Simulation summary

HSEsol predicts that a (001) film of PtCu4 (~7 Å thick, outermost Cu replaced by Ag) has a theoretical Eg of 0.00 eV.